DFT results

Crystal & Space group & System & Method & Remark & Result \\
\hline
triclinic La$_8$O$_4$Se$_3$S$_5$ & P1, No. 1 & - & PBE+D3(BJ) & doubtful & electron effective mass m* 1.34 m0 \\
orthorhombic HgZn$_3$Se$_2$Te$_2$ & Pmm2, No. 25 & neutral Zn$_{\mathrm{Hg}}$, 32-atom cell, from the pure elements & MACE-MPA-0+D3(BJ) (machine-learned potential) & - & defect formation enthalpy ΔH$_f$ -0.75 eV \\